First-principles data

Si(100)-(2×1), with one H on each dimer atom, etch step (*Si)2(*SiH)SnH + HCl(g) → (*Si)2SnHCl + *SiH2 (HCl breaking the Sn-Si dimer bond; Sn in place of the reacting Si atom), 1.18 nm² cell by r2SCAN+rVV10 → ΔZPE‡ (relative to the adsorbed state) -0.06 eV, transition-state ZPVE relative to that of the separated reactants -0.04 eV, ΔZPE for reactant adsorption 0.02 eV, zero-point term in the energy of reaction, referenced to the separated reactants 0.06 eV